{"compound": "Ge1 O4 Zr1", "space_group": "Pmn21, no. 31", "method": "PBEsol", "formation energy [eV/atom]": -2.53}
{"compound": "Ca1 Ga2 Ni2 Sc1", "space_group": "P-3m1, no. 164", "method": "LDA", "remark": "without LO-TO splitting", "highest zone-center phonon [cm-1]": 257}